Computed values

crystal	system	theory	remark	binding energy (positive if bound) relative to a free CH3 radical (charge 0 before and after) [eV]	binding energy (positive if bound) relative to a free CH3 radical (Fermi level at the VBM of Si) [eV]	binding energy (positive if bound) relative to a free CH3 radical (Fermi level at mid-gap of Si) [eV]	binding energy (positive if bound) relative to a free CH3 radical (Fermi level at the CBM of Si) [eV]
an N dangling bond (backed by two Si) with added CH3 near the interface of nitrided SiO2 on Si(001)	2.0 Å into the amorphous SiO2 from interface 2	HSE06	one site in one model; the site was built around H, so may be tight; a lower structure may be missing; not checked against measurements	2.66	2.42	1.85	1.29